With r2SCAN+rVV10, we obtain for the band of the O-C stretch of CH3 bonded to O (mixed with the bend of CH bonded to two C and Hf; 2 modes per cell) at the reacting site after the step O-H* + Hf(MeCp)2Me(OMe) → O-Hf(MeCp)2(OMe)* + CH4 on (101) surface of α-cristobalite SiO$_{2}$ with 4.9 Q³ silanols/nm² (cell area 1.6 nm²) (remark: the product may have lower forms) a mean bond length ⟨r⟩ of the stretching bonds of 1.420 Å, a longitudinal interatomic force constant (Cartesian IFC) of the bond of 20.3 eV/Å² and a participation of the named motion in the band of 40 %.
Calculations on the band of the symmetric N-H stretch of weakly hydrogen-bonded NH2 bonded to Si (3 modes per cell) at the reacting site before the step N-H* + SiPh(OMe)3 → N-SiPh(OMe)2* + MeOH on β-Si3N4(0001) with 6.0 NH2 and 6.0 NH per nm² (1.5 nm² cell) with r2SCAN+rVV10 yield a mean bond length ⟨r⟩ of the stretching bonds of 1.011 Å, a longitudinal interatomic force constant (Cartesian IFC) of the bond of 41.8 eV/Å² and a H···N hydrogen bond distance of 2.24 Å.
With rev-vdW-DF2, we obtain for the band of the Si-H stretch of SiH bonded to Ge and two Si (one mode per cell) beside the reacting site before the step SiH2Cl2(g) → SiH2Cl* + Cl* (at two bonded surface atoms (bare Ge and bare Ge)) on (110)-oriented silicon with hydrogen surface termination outside the reaction site (cell area 1.3 nm²) a mean bond length ⟨r⟩ of the stretching bonds of 1.511 Å.
With rev-vdW-DF2, we obtain for the band of the antisymmetric Si-C stretch of CH3 bonded to Si (mixed with the rock of CH3 bonded to Si; 2 modes per cell) at the reacting site after the step O-H* + SiMe3Cl → O-SiMe3* + HCl on hydroxylated monoclinic HfO2(-111), with 2.3 terminal OH and 2.3 bridging OH per nm² (1.3 nm² cell) (remark: the product may have lower forms) a mean bond length ⟨r⟩ of the stretching bonds of 1.880 Å.
Calculations on the band of the C-C stretch of CH2 bonded to C and two Ru (mixed with the scissor of CH2 bonded to C and two Ru; one mode per cell) at the reacting site after the step Et* → CH2=CH2* + H* (earlier: Et is adsorbed alone) on pristine Ru(0001) slab (cell area 1.0 nm²) with r2SCAN+rVV10 (remark: the product may have lower forms) yield a mean bond length ⟨r⟩ of the stretching bonds of 1.449 Å, a longitudinal interatomic force constant (Cartesian IFC) of the bond of 25.2 eV/Å² and a participation of the named motion in the band of 57 %.
Calculations on the band of the N-H stretch of NH bonded to Al and Hf (one mode per cell) at the reacting site after the step N-H* + N-Hf(NH2)3* → (N)2Hf(NH2)2* + NH3 (earlier: HfCl4 binds at N-H and loses Cl as HCl, then NH3 replaces the grafted group's Cl with NH2, releasing HCl (three times)) on AlN(10$\bar{1}$0) passivated with one NH$_{2}$ group on every outermost Al and one H atom on every outermost N (cell area 0.9 nm²) with PBEsol (remark: the product may have lower forms) yield a mean bond length ⟨r⟩ of the stretching bonds of 1.022 Å.
Calculations on the band of the O-H stretch of OH bonded to two Zn (one mode per cell) at the reacting site before the step O-H* + O-ZnEt* → (O)2Zn* + C2H6 (earlier: ZnEt2 binds at O-H and loses Et as C2H6) on amorphous InGaZnO$_{4}$ surface with 6.9 OH groups per nm² (cell area 1.2 nm²) with PBEsol (remark: one small patch, and a learned potential made the glass) yield a mean bond length ⟨r⟩ of the stretching bonds of 0.976 Å.